Calculated properties

hydroxylated bixbyite In2O3(111), with 3.4 bridging OH per nm², surface In atom (bonded to 5 O, and to Cl of the adsorbate; 1.7 Å below the adsorbate-free surface's top heavy atom; one of 2 alike) beside reacted SiMe3Cl (split into C3H9Si (on O) and Cl (on In)), coverage 0.56 per nm² by HSE06 ΔSCF on r2SCAN+rVV10 geometries (remark: its lab check passed, but had no case like this; its calibration, in a metal, may not carry over; other products may be lower) => EB(In 3d5/2) (adsorbate-free surface E_vac = 0, calibrated to one experimental line) 448.68 eV